First-principles data

Task: estimate the DFT-PBEsol result for a neutral Zn vacancy (V_Zn) (next to 6 Cu, 2 Pd and 4 Zn) in PdCu5Zn6 (Cmmm) (36-atom cell, from the pure elements).
Answer: E_f 1.35 eV

Task: estimate the SevenNet-l3i5 (machine-learned potential) result for a neutral Au-on-Ir antisite (site 1 of 3) in Ir5AuZn6 (Immm) (24-atom cell, from the pure elements).
Answer: E_f -0.10 eV

Task: estimate the optB86b-vdW result for neutral antisite Se on the Pb sublattice (Se_Pb) (site 3 of 4) in Pb4SnSe4Te (Cm) (30-atom cell, from the pure elements) (remark: doubtful: it includes the strain energy of another functional's geometry).
Answer: E_f 2.54 eV

Task: estimate the DFT-HSE06 result for a neutral Sr vacancy in SrTcO3 (Imma) (30-atom cell, from the pure elements) (remark: doubtful: it includes the strain energy of another functional's geometry).
Answer: E_f 4.52 eV

Q: What does r²SCAN+rVV10 give for neutral interstitial N (N_i) in Ca2VN3 (Cmc2_1) (36-atom cell, from the pure elements) (remark: doubtful: it includes the strain energy of another functional's geometry)?
A: The E_f is 1.58 eV.

Task: estimate the SevenNet-0 (machine-learned potential) result for neutral antisite Ni on the Al sublattice (Ni_Al) in UNi4Al (F-43m) (24-atom cell, from the pure elements).
Answer: E_f 0.27 eV

Q: What does DFT-HSE06 give for a neutral Pt-on-Sb antisite (site 2 of 3) in Sr2PtNi3Sb4 (P-4m2) (30-atom cell, from the pure elements) (remark: doubtful: it includes the strain energy of another functional's geometry)?
A: The E_f is 0.39 eV.

Task: estimate the DFT-HSE06 result for neutral F in an interstitial position (F_i) in SrCu3O4 (Pm-3n) (32-atom cell, from the pure elements) (remark: doubtful: it includes the strain energy of another functional's geometry).
Answer: E_f 0.02 eV

Task: estimate the DFT-PBEsol result for a neutral S interstitial in Mg2STe (I-42d) (32-atom cell, from the pure elements).
Answer: E_f 0.58 eV

Q: What does optB88-vdW give for a neutral Fe vacancy (V_Fe) in Fe3Sn7 (Im-3m) (40-atom cell, Sn-rich) (remark: doubtful: it includes the strain energy of another functional's geometry)?
A: The E_f is 0.47 eV.

Task: estimate the DFT-r2SCAN result for a neutral Sr vacancy (V_Sr) in Sr2MoAlO6 (Fm-3m) (40-atom cell, from the pure elements).
Answer: E_f 4.71 eV

Q: What does r²SCAN+D3(BJ) give for a neutral Hg vacancy (V_Hg) (site 1 of 2) in Cd3Hg3Zn2Se8 (Cmm2) (32-atom cell, from the pure elements) (remark: doubtful: it includes the strain energy of another functional's geometry)?
A: The E_f is 2.56 eV.

Task: estimate the DFT-r2SCAN result for a neutral Cd vacancy (site 4 of 4) in MgCd2ZnO4 (Cm) (32-atom cell, from the pure elements).
Answer: E_f 5.42 eV

Task: estimate the DFT-r2SCAN result for a neutral Cd vacancy (site 2 of 2) in MgCd2Zn3Se6 (P3m1) (36-atom cell, from the pure elements).
Answer: E_f 3.55 eV

Q: What does vdW-DF3-opt1 give for a neutral vanadium vacancy (Vac_V) in V2Pd (Fd-3m) (24-atom cell, Pd-rich) (remark: doubtful: it includes the strain energy of another functional's geometry)?
A: The E_f is 0.76 eV.

Task: estimate the rev-vdW-DF2 result for a neutral Zr vacancy (V_Zr) in HfZrGe2 (R-3m) (28-atom cell, from the pure elements) (remark: doubtful: it includes the strain energy of another functional's geometry).
Answer: E_f 3.99 eV

Q: What does DFT-r2SCAN give for a neutral Pd vacancy (V_Pd) (site 3 of 3) in Pd7B3 (P6_3mc) (40-atom cell, Pd-rich)?
A: The E_f is 1.42 eV.

Q: What does DFT-PBEsol give for neutral antisite As on the In sublattice (As_In) (site 2 of 4) in In2Ga2PAs3 (Pm) (32-atom cell, from the pure elements)?
A: The E_f is 1.51 eV.

Task: estimate the DFT-HSE06 result for a neutral Se vacancy (site 7 of 8) in Nb2WMoSe8 (P1) (24-atom cell, from the pure elements) (remark: doubtful: it includes the strain energy of another functional's geometry).
Answer: E_f 2.50 eV

Task: estimate the DFT-PBEsol result for neutral interstitial B (B_i) in CaFeB (P4/nmm) (24-atom cell, from the pure elements).
Answer: E_f 1.25 eV

Task: estimate the DFT-PBEsol result for neutral O in an interstitial position (O_i) in La2AgSi3 (P-6m2) (24-atom cell, from the pure elements).
Answer: E_f -3.73 eV

Task: estimate the r²SCAN+SOC result for a neutral Zn vacancy (V_Zn) in HfRhPtZn (I-4m2) (32-atom cell, from the pure elements) (remark: doubtful: it includes the strain energy of another functional's geometry).
Answer: E_f 1.84 eV

Task: estimate the MACE-MPA-0 (machine-learned potential) result for neutral antisite Ga on the Ni sublattice (Ga_Ni) in VNiGa (P6_3/mmc) (36-atom cell, from the pure elements).
Answer: E_f 0.67 eV

Task: estimate the DFT-r2SCAN result for a neutral S vacancy (V_S) (site 4 of 4) in TiSnS4 (P-3m1) (36-atom cell, from the pure elements) (remark: doubtful: it includes the strain energy of another functional's geometry).
Answer: E_f 1.70 eV

Q: What does r²SCAN+D4 give for a neutral Br vacancy (site 2 of 2) in CsK2Br3 (Immm) (30-atom cell, from the pure elements)?
A: The E_f is 4.57 eV.

Task: estimate the r²SCAN+rVV10+SOC result for a neutral Ag vacancy (V_Ag) in MgPd2Ag (P4/mmm) (32-atom cell, from the pure elements).
Answer: E_f 1.65 eV

Task: estimate the MACE-MPA-0+D3(BJ) (machine-learned potential) result for a neutral Li vacancy in LiRuBi2O6 (P21/c) (40-atom cell, from the pure elements) (remark: not the ground state).
Answer: E_f 3.76 eV

Task: estimate the DFT-HSE06 result for a neutral In vacancy (10-fold site) in NiIn5 (I4/mcm) (24-atom cell, In-rich) (remark: doubtful: it includes the strain energy of another functional's geometry).
Answer: E_f 0.43 eV

Q: What does r²SCAN+rVV10 give for a neutral Fe vacancy (V_Fe) (site 2 of 2) in Fe6AlGe (P-6m2) (24-atom cell, from the pure elements)?
A: The E_f is 1.38 eV.

Q: What does MACE-MPA-0 (machine-learned potential) give for a neutral O vacancy (V_O) (next to 2 Mg and 4 Zn) in MgZn3O4 (P2_1/m) (32-atom cell, from the pure elements)?
A: The E_f is 5.24 eV.

Q: What does r²SCAN+D3(BJ) give for a neutral Sn vacancy (V_Sn) (site 1 of 3) in Sn3Ge2 (I-4m2) (30-atom cell, Sn-rich) (remark: doubtful: it includes the strain energy of another functional's geometry)?
A: The E_f is 2.23 eV.

Q: What does DFT-PBEsol give for a neutral In vacancy (V_In) in Ni4CuIn (F-43m) (24-atom cell, from the pure elements) (remark: not the ground state; doubtful)?
A: The E_f is 2.99 eV.